DFT results

Crystal; System; Theory; Remark; Deformation energy of the surface [eV]; Adsorbate deformation energy [eV]; Interaction term of the adsorption energy, with adsorbate and surface in their deformed geometries [eV]; non-local van der Waals contribution to the adsorption energy [eV]
bis(N,N'-diisopropylacetamidinato)nickel adsorbed on α-cristobalite SiO2(101) with 4.9 single silanols per nm²; intact molecule, surface coverage 0.61 nm^-2; r²SCAN+rVV10; -; 0.37; 0.36; -2.14; -0.86
CF3COOH/a-HfO2 with 6.7 surface OH groups per nm²; intact molecule, surface coverage 0.84 nm^-2; r²SCAN+rVV10; "one small patch, and a learned potential made the glass; at best metastable, as a reacted form is lower in r2SCAN+rVV10; a bond of the surface opens"; 2.35; 2.39; -6.07; -0.38
HfCp(NMe2)3 adsorbed on Si(100)-(2×1), with one H on each dimer atom; intact molecule, surface coverage 0.85 nm^-2; r²SCAN+rVV10; -; 0.01; 0.02; -0.65; -0.52